β-Si₃N₄ (0001) surface without adsorbates, Cl atom (bonded to Cl) of intact adsorbed Cl2, surface coverage 0.67 nm⁻² by HSE06 ΔSCF on r2SCAN+rVV10 geometries (remark: not checked against measurements; the surface is metastable, as it has a lower form; at best metastable, as a reacted form is lower; less sure, as electrons probably drifted into a level that the hole pulls down) → core-level Cl 2p3/2 binding-energy shift (relative to Cl bonded to Cl in gaseous Cl2) -3.43 eV
hydroxylated hexagonal (wurtzite) ZnO(10-10) with terminal OH at 3.0, bridging OH at 3.0 and H₂O at 3.0 per nm², Cl atom (bonded to Zn of the surface; accepting 2 H bonds from O) of reacted MoO2Cl2 (split into ClHMoO3 (with OH from the slab, with no bond to the surface) and Cl (on Zn)), surface coverage 0.75 nm⁻² by HSE06 ΔSCF on r2SCAN+rVV10 geometries (remark: not checked against measurements; other products may be lower) → core-level Cl 2p3/2 binding-energy shift (relative to Cl bonded to Mo in gaseous MoO2Cl2) -3.18 eV
hydroxylated monoclinic HfO₂(001) surface (7.6 bridging OH/nm²), Cl atom (in Cl2HHfO; bonded to Hf; one of 2 alike) of the adsorbed product of the step O-HfCl3* + H2O → O-HfCl2(OH)* + HCl (earlier: HfCl4 binds at O-H and loses Cl as HCl), surface coverage 0.95 nm⁻² by PBEsol ΔSCF on r2SCAN+rVV10 geometries (remark: not checked against measurements; the product may have lower forms) → core-level Cl 2p3/2 binding-energy shift (relative to Cl bonded to Hf in gaseous HfCl4) -2.73 eV
bare Si(100) p(2×2) surface with tilted dimers, Cl atom (bonded to Si of the surface; one of 3 alike) of reacted NbCl5 (split into Cl2Nb (on Si) and 3 × Cl (on Si)), surface coverage 0.85 nm⁻² by PBEsol ΔSCF on r2SCAN+rVV10 geometries (remark: not checked against measurements; other products may be lower) → core-level Cl 2p3/2 binding-energy shift (relative to Cl bonded to Nb in gaseous NbCl5, a mean over 5 such atoms) -1.98 eV
clean α-Al₂O₃(0001) surface, Cl atom (bonded to Ta; Cl-Ta 2.36 Å) of intact adsorbed TaCl5, surface coverage 0.73 nm⁻² by HSE06 ΔSCF on r2SCAN+rVV10 geometries (remark: not checked against measurements) → core-level Cl 2p3/2 binding-energy shift (relative to Cl bonded to Ta in gaseous TaCl5, a mean over 5 such atoms) -2.56 eV